According to DD-RSH-CAM, Zr_Si in silicon carbodiimide nitride (Si₂CN₄) (Aea2, No. 41) (remark: this charge state isn't settled) has a distance from the Zr atom to its nearest neighbour, N (charge -2) of 2.08 Å, a displacement of the Zr atom from the lattice site (charge -2) of 0.65 Å, a distance from the Zr atom to its nearest neighbour, N (charge -3) of 2.05 Å and a displacement of the Zr atom from the lattice site (charge -3) of 0.50 Å.

At the r²SCAN on r²SCAN+rVV10 geometries level, a Hf atom (in C4H13HfN2O; bonded to O and 2 N, and to 3 O of the surface) of the adsorbed product of the step O-Hf(NMe2)3* + H2O → O-Hf(NMe2)2(OH)* + HNMe2 (earlier: Hf(NMe2)4 binds at O-H and loses NMe2 as HNMe2) on hydroxylated hexagonal La2O3(0001), with 10.0 OH per nm² (coverage 0.83 per nm²) (remark: one of several forms of this termination; the surface is metastable, as it has a lower form; the product may have lower forms; a little less sure, as it converged slowly) shows a Bader charge of Hf (with the core hole, counting its charge) of 2.63 e and an adsorbate's gain of Bader electrons with the core hole (which overstates the charge transfer) of 0.38.

According to G0W0@ωB97X-D3(BJ)//ωB97X-D3(BJ), gaseous VOF2 (name: difluorooxovanadium) (remark: not checked against measurements) has a binding energy of occupied level 1 (counted from the highest, with levels of like energy grouped) of 10.9 eV, a binding energy of occupied level 2 (counted from the highest, with levels of like energy grouped) of 13.5 eV, a binding energy of occupied level 3 (counted from the highest, with levels of like energy grouped) of 14.1 eV, a binding energy of occupied level 4 (counted from the highest, with levels of like energy grouped) of 14.2 eV, a binding energy of occupied level 5 (counted from the highest, with levels of like energy grouped) of 15.4 eV and a binding energy of occupied level 6 (counted from the highest, with levels of like energy grouped) of 15.8 eV.

At the DD-r²SCAN level, the Al_Hf–Ta_Hf complex in HZO (HfZrO₄) (Pc, No. 7) (ordered phase of the alloy, minimum-energy defect configuration at each q) (remark: not checked against measurements) shows a transition level above valence band (0/-1) of 5.33 eV, a pressure coefficient of the transition level's height above the valence band (0/-1) of 18 meV/GPa and a pressure coefficient of the transition level's depth below the conduction band (0/-1) of -5 meV/GPa.

At the HSE06 level, a Si vacancy with added H near the interface of pseudomorphic Si0.75Ge0.25 on Si(001) (3.4 Å from interface 1 on the Si side) (remark: one site in one model) shows a net spin moment (charge state -1) of 0.00 μB, a length of the H atom's shortest bond, to Si (charge state -1) of 1.488 Å and an intrinsic atomic orbital (IAO) charge of the H atom (charge state -1) of -0.08 e.

At the LAK on r²SCAN geometries level, an O atom (bonded to 1 In, 1 Ga and 2 Zn at 1.81 to 2.31 Å) in amorphous In-Ga-Zn oxide (In:Ga:Zn = 2:1:3) (defect-free, quenched sample 7) (remark: such values missed their lab check; a learned potential made the glass) shows a quadrupole coupling C_Q of ¹⁷O of 3.10 MHz.

At the DD-PBE0 on HSE06 geometries level, Nb_Si in beta-silicon nitride (charge 0, spin 1/2, about Cs symmetry, nucleus: Nb with 5 N at 1.94 to 2.76 Å, part of the defect and with the most spin) (remark: transition-metal guests' couplings missed their lab check; the orbital term is left out, and may be large) shows an axial ⁹³Nb hyperfine coupling b (A∥ = a + 2b) of 84.3 MHz.

According to rev-vdW-DF2, the elementary step HCHO* ⟶ HCO* + H* on a Ru(0001) surface precovered with 2,4-dimethylpentadienyl (C7H11) at 1.3 nm⁻² (1.59 nm² cell, dmpd: 2,4-dimethylpentadienyl) (remark: this method missed its lab check on clean surfaces' barriers) has an activation barrier from the adsorbed reactant of 0.31 eV.

At the LC-ωPBE level, a Ga dangling bond with two Sb and one O back-bond near the Al₂O₃/Ga-terminated GaSb(001) interface (0.2 Å into the GaSb from interface 1, the upper cation-terminated (001) face of GaSb against Al2O3, total charge 0, reaction: Ga• + HF → Ga-F + H) (remark: one path at one site in one model; the released atom ends up bonded, not free; an end point may not be fully relaxed; more than one step, with one saddle converged; the path dips below its start; the reactants have a lower arrangement; not checked against measurements) shows a forward barrier of 0.52 eV.

According to PBEsol on r²SCAN geometries, Hf migration by the vacancy mechanism in Ru2Al3 (I4/mmm) (starting from Hf on Ru's site and a vacancy of Ru, whose lowest pair has Hf moved to Al's site, rich limits set by the pure elements or spontaneous vacancies, ignoring other compounds) (remark: the same calculation in r2SCAN missed its lab check; an upper bound; diffusion in real samples may be far faster) has an activation energy of diffusion with equilibrium vacancies (Ru-rich) of 5.30 eV and an activation energy of diffusion with equilibrium vacancies (Al-rich) of 3.63 eV.

According to HSE06, oxygen vacancy in amorphous In–Ta–O (In:Ta = 5:1) (4-site average, 2 In + 1 Ta around O) (remark: a learned potential made the glass; not checked against measurements; the RPA puts such levels lower in energy; single trapped electrons weren't searched, and may be lower in hybrids; some of its traps are shallow in r2SCAN, and may ionise in a larger cell; at some sites another trap is over 1 eV lower) has a transition level below conduction band (+2/0) of -0.81 eV and a transition level below conduction band (+2/0, after any downhill hop at each charge) of -0.85 eV.

At the LC-ωPBE-D3(BJ)/SMD//B3LYP-D4 level, the reaction of H₃O⁺(aq) with the InN model cluster In(OH)₂(H₂O)-NHIn(OH)₂(H₂O) that hydrolyzes the In–N bond (hydrolytic pathway, 1 M etchant, 3 added explicit waters) (remark: this method missed its lab check; includes the metal's uptake of water; the metal may hold too few waters; forms with a further bridge, which can be much lower, were left out) shows a Gibbs energy of the reactant complex relative to the separated reactants (25 °C) of -77.3 kJ/mol, a Gibbs energy of the transition state relative to the separated reactants (In-N breaks and H transfer, 25 °C) of 6.4 kJ/mol and a Gibbs energy of the product complex relative to the separated reactants (25 °C) of -91.6 kJ/mol.

At the HISS level, a vanadium atom occupying a Ti lattice site in rutile (titania) (μ_tot(q = 0) = 1 μB, μ_tot(q = -1) = 2 μB) (remark: depends on the cell's size; such values missed their lab check) shows a vertical emission energy if radiative (electron capture at charge 0) of 0.47 eV and a vertical photoionization energy (electron release from charge -1) of 2.99 eV.

At the HSE06 level, the Ti_Mg–Hᵢ complex in rock-salt magnesia (global-minimum configuration found for each charge state) (remark: the supercell may bias an open shell's anisotropy; not checked against measurements) shows a lowest principal value of the elastic dipole (positive if it expands the crystal) (charge -1, Fermi level at the valence band top) of 12.4 eV, a middle principal value of the elastic dipole (positive if it expands the crystal) (charge -1, Fermi level at the valence band top) of 13.9 eV and a highest principal value of the elastic dipole (positive if it expands the crystal) (charge -1, Fermi level at the valence band top) of 13.9 eV.

According to HSE06 on r²SCAN+rVV10 geometries, zincblende Zn₀.₆₇Mg₀.₃₃O with 8.33% In and 4.17% charge-compensating vacancies on the cation sublattice (fully relaxed, single Zn₂₆Mg₁₆In₄O₄₈ SQS) (remark: not checked against measurements) has an energy relative to the wurtzite phase of 47.2 meV per formula unit.

According to ωB97M-V//ωB97X-D3(BJ), gaseous Zr(OMe)4(PH3) (name: tetramethoxo(phosphine)zirconium) (remark: not checked against measurements; the ion is at best metastable) has an adiabatic electron affinity of -0.45 eV and an anion vertical detachment energy of 0.69 eV.

According to ωB97M-V/SMD//B3LYP-D4, HF₂⁻-mediated Si–O bond scission in the SiO₂ model cluster Si(OSiH₃)F₂-OSiH₃ in water (no further explicit waters, etchant at 1 mol/L, associative path) (remark: this method missed its lab check; with so few waters the separated reactants lie too high, so the etchant seems too reactive) has a Gibbs energy of the third transition state relative to the separated reactants (Si-O breaks, 25 °C) of -12.1 kJ/mol and a Gibbs energy of the product complex relative to the separated reactants (25 °C) of -31.9 kJ/mol.

At the DD-r²SCAN level, the Ca_Al–Cl_O complex in alpha-aluminum oxide (global-minimum configuration found for each charge state) (remark: not checked against measurements) shows a relaxation volume (charge +1, Fermi level at the valence band top) of 22.6 Å³ and a relaxation volume (charge +1, Fermi level at the conduction band bottom) of 30.6 Å³.

According to RPBE//rev-vdW-DF2, H(ads) on Mo(321) carrying 1.2 preadsorbed ethylbenzene molecules per square nanometre (1.67 nm² cell, PhEt: ethylbenzene) (remark: the same calculation in rev-vdW-DF2 missed its lab check on clean surfaces; the clean surface's cell may differ in width) has a change in adsorption energy from the clean surface (positive if weaker) of 0.06 eV.

According to r2SCAN, Sn on Ga's site next to a vacancy of As in zinc-blende GaAs (F-43m) (net spin 0 μB at charge 0 and 1 μB at charge -1) (remark: the same atoms are lower as another defect) has a mass-weighted displacement ΔQ between the charge states (0/-1) of 5.24 amu^½ Å and a largest displacement of an atom between the charge states (0/-1) of 0.56 Å.

At the TASK level, an N vacancy near the interface of SiO2 on the polar faces of GaN (1.3 Å into the GaN from interface 1, the Ga face, (0001), of GaN against SiO2, at a site bonded to 4 Ga) (remark: one site in one model; the defect moves or rebonds away from this site; includes a wider rearrangement of the stack; a lower state of another sort isn't counted; not converged with the cell's size; the same calculation in HSE06 missed its lab check) shows an effective correlation energy U (charge +2) of -0.22 eV.

According to LAK with a full core hole on r²SCAN geometries, an O atom (neighbours Zn at 1.97 Å (which has 4 O), Zn at 2.13 Å (5 O), In at 2.18 Å (6 O), In at 2.21 Å (5 O)) in a-InGaZnO₄ (cooling rate 3 K/ps) (defect-free, melt-quenched sample 8, broadened by 1 eV, energy scale aligned to the experimental peak of ZnO) (remark: such values missed their lab check; a learned potential made the glass) has an onset of the O K-edge absorption (where the cross-section reaches 0.25 Mb) of 531.81 eV, a centroid of the O K-edge absorption (over 528 to 548 eV) of 538.29 eV, a peak energy of the O K-edge absorption (1st of 3 peaks) of 533.1 eV, a peak energy of the O K-edge absorption (2nd of 3 peaks) of 539.8 eV and a peak energy of the O K-edge absorption (3rd of 3 peaks) of 545.1 eV.

At the HSE06 on r²SCAN+rVV10 geometries level, scandium-doped o-HfO₂ (Pbcn), dopant content 6.25% of cation sites, compensating oxygen-vacancy content 1.56% of oxygen sites (epitaxially strained to the (001) plane of the polar phase at -1% biaxial strain, in its own lowest-energy orientation, single Hf₃₀Sc₂O₆₃ SQS) (remark: not checked against measurements) shows a highest filled level relative to the polar Pca21 film's (aligned at the anions) of -0.41 eV and a lowest empty level relative to the polar Pca21 film's (aligned at the anions) of -0.02 eV.

At the HSE06 level, an O vacancy with added H near the interface of amorphous ZrO2 on amorphous Al2O3 (1.8 Å into the amorphous ZrO2 from interface 1) (remark: one site in one model; the passivant doesn't stay bonded at the defect; its depth differs with its charge; this method missed its lab check) shows a transition level above valence band of amorphous ZrO2 (+3/+1) of 2.96 eV.

At the RPBE + transition-state theory with a kT/h prefactor level, a Si dangling bond with mixed back-bonding (two C, one N) near nitrided-SiO₂-covered 4H-SiC(112̄0) (0.6 Å into the 4H-SiC from interface 1, total charge 0, reaction: Si-H + NH3 → Si-NH2 + H2) (remark: one path at one site in one model; the bonds that change differ from those named; not checked against measurements) shows a log10 of the zero-point-corrected forward rate per second (at 125 °C) of 2.7, a log10 of the zero-point-corrected forward rate per second (at 400 °C) of 7.1, a log10 of the zero-point-corrected reverse rate per second (at 125 °C) of -6.9 and a log10 of the zero-point-corrected reverse rate per second (at 400 °C) of 1.4.

According to ωB97X-D3(BJ), the product complex of the gas-phase protolysis TaCp(CO)4 + N2H4 → Ta(NH2NH)(CO)4 + CpH (S = 0) has a Ta-C distance (bond that the reaction breaks) of 2.95 Å, a Ta-C Mayer bond order (bond that the reaction breaks) of 0.34, a H-N distance (bond that the reaction breaks) of 2.66 Å, a H-N Mayer bond order (bond that the reaction breaks) of 0.00, a Ta-N distance (bond that the reaction forms) of 2.09 Å and a Ta-N Mayer bond order (bond that the reaction forms) of 1.30.

According to rev-vdW-DF2//r²SCAN+rVV10, initially clean Au(100) after adsorption of 0.7 H atoms per nm² (1.34 nm² supercell) (remark: r2SCAN+rVV10 missed its lab check on level shifts) has a work function of 5.31 eV and a change in work function from the unmodified surface of 0.00 eV.

According to r²SCAN+rVV10, the ligand transfer F* + SOCl2 → Cl* + SOFCl, which hands Cl to the added Zr atom (originally bonded to 6 F) on β-ZrF₄(100) decorated with a single ZrF₄ unit (1.54 nm² supercell) has a Cl-Zr distance at the transition state (a bond that the reaction forms) of 2.44 Å, a S-F distance at the transition state (a bond that the reaction forms) of 2.17 Å, a S-Cl distance at the transition state (a bond that the reaction breaks) of 3.16 Å, a F-Zr distance at the transition state (a bond that the reaction breaks) of 2.04 Å and a lower bound on the transition state's imaginary frequency of 175 cm-1.

According to rev-vdW-DF2, a ZrSSe (Se-Zr-S from the bottom) on SnS₂ bilayer in AbC BcA stacking (atomic planes listed from the bottom, A/B/C for anions, layers strained to share one in-plane unit cell) (remark: not checked against measurements) has a valence band maximum relative to the vacuum above of -5.939 eV and a conduction band minimum relative to the vacuum above of -5.467 eV.

According to harmonic transition-state theory on r²SCAN+rVV10//rev-vdW-DF2, the reaction H2O* → OH* + H* on Ir(211) precovered with 14.6 F per nm² (1.09 nm² cell) (remark: the same calculation in rev-vdW-DF2 missed its lab check on clean surfaces' barriers; the layer rearranges into a lower form than its reference; the layer rearranges into a higher form than its reference, and a lower one may exist; the layer has a lower arrangement that the search missed; the barrier may be too high, as the path starts above the reactants' lowest state) has a log10 of the backward rate constant in s⁻¹ (300 °C, per site at unit coverages) of 6.3.

At the HSE06 level, F on N's site next to Li on Ga's site in wurtzite GaN (P63mc) (charge +1, spin 1/2, about Cs symmetry, nucleus: N with 4 Ga at 1.95 to 1.96 Å, 3.0 Å from the atom with the most spin, mean of 2 alike) shows a net p spin on the atom (in its PAW sphere) of 0.034 electrons.

At the r²SCAN+rVV10 on rev-vdW-DF2 geometries level, an ordered monolayer of the thiol C7H8S (R-SH → RS* + H*, R = benzyl, H* on a surface anion) on unfunctionalized AlN(101̄0) (2.59 molecules per square nanometre, with 2 in the computational cell) (remark: not checked against measurements) shows a reaction energy per molecule (from the uncoated surface and the gas, negative if favourable) of -3.76 eV.